Calculated properties

Compound  Space group  Theory  Result
Zr6NiGa2  P-62m, no. 189  r2SCAN  shear modulus 54.4 GPa; Young's modulus 141 GPa; Poisson ratio 0.29; density 6.90 g/cm³; hydrostatic bulk modulus 114 GPa; universal anisotropy index 0.01
BaPdAgSb2  P4/nmm, no. 129  r²SCAN+rVV10  reflectance (450 nm) 40 %; reflectance (550 nm) 35 %; reflectance (633 nm) 45 %; reflectance (650 nm) 50 %